First-principles data

| Compound | Space group | Theory | Result |
|---|---|---|---|
| BC8N | Pc | r²SCAN+rVV10 | layer exfoliation energy 22.4 meV/Å^2 |
| NdZrAs | P4/nmm | PBEsol, harmonic | minimum PBEsol ω_opt at Γ (< 0 if imaginary) 93 cm^-1; PBEsol maximum zone-center phonon frequency without the nonanalytic term 252 cm^-1; lowest phonon frequency at cell-doubling q-points (PBEsol, negative if imaginary) 41 cm^-1; most negative phonon frequency (PBEsol, 0 if no imaginary modes) 0 cm^-1; highest phonon frequency calculated with PBEsol 253 cm^-1; centroid of the PBEsol phonon density of states 142 cm^-1 |
| NaTcO(AsO4) | Pnma | r²SCAN | ΔHf -1.62 eV/atom |
| Gd3Pt2Au4In3 | I4/mmm | r²SCAN | calculated electronic band gap 0.00 eV |
| Na4O(OH)2 | C2/m | r²SCAN+rVV10 | shear modulus 15 GPa; Young's modulus 40 GPa |
| DyPtAuIn | P4_2/mmc | GGA-PBE | shear modulus 21 GPa; Young's modulus 58 GPa |
| Au2Ti4N3 | P-3m1 | r²SCAN | ΔHf -1.43 eV/atom |
| ZnThN2 | P4/nmm | r²SCAN | calculated Eg (direct) 1.72 eV |
| LiZn2AlS4 | I-4 | r²SCAN | ρ 3.12 g cm⁻³; formation energy with respect to competing phases 13 meV atom⁻¹; cohesion energy 3.71 eV/atom |
| Ca2Rh2As | Fdd2 | r²SCAN | ρ 5.77 g cm⁻³; formation energy with respect to competing phases 41 meV atom⁻¹; cohesion energy 4.41 eV/atom; density of states at the Fermi level 0.32 per eV per atom |
| BaZnSiS4 | Ama2 | r²SCAN+rVV10 | ρ 3.46 g cm⁻³; formation energy with respect to competing phases 10 meV atom⁻¹; cohesion energy 4.40 eV/atom |
| La2MgTiO6 (lanthanum magnesium titanate) | P2_1/c | GGA-PBE | ΔHf -3.25 eV/atom |
| Cs2MoBr6 | I4/mmm | r²SCAN+rVV10 | ΔHf -1.39 eV/atom |
| Li4MgFeN4 | Pmmn | r²SCAN | ρ 2.69 g cm⁻³; formation energy with respect to competing phases 77 meV atom⁻¹; cohesion energy 3.68 eV/atom |
| RbBaGdH6 | P2_1 | r²SCAN | calculated electronic band gap 3.51 eV |
| NaFeSe2 | I-42d | r²SCAN+rVV10 | magnetic moment 0.00 μB per atom |